Calculated properties

[r2SCAN] Al6Ge5 [R-3c], Co substituting for Al, 1 in 24: calculated widest gap near the Fermi level = 0.229 eV, calculated gap between filled and empty levels = 0.000 eV
[BEEF-vdW] AuSbTe [C2/c], P atom occupying a Te lattice site, 1/12 substitution: calculated widest gap near the Fermi level = 0.278 eV, calculated gap between filled and empty levels = 0.000 eV
[HSE06] AlAs₂In₂P [I4̄m2], neutral As on the P site, 30-site supercell: calculated widest gap near the Fermi level = 1.394 eV, calculated gap between filled and empty levels = 1.394 eV
[HSE06] CdMgO₆Zn₄ [Pm], Li atom occupying a Mg lattice site, 1/4 substitution: calculated widest gap near the Fermi level = 2.367 eV, calculated gap between filled and empty levels = 0.000 eV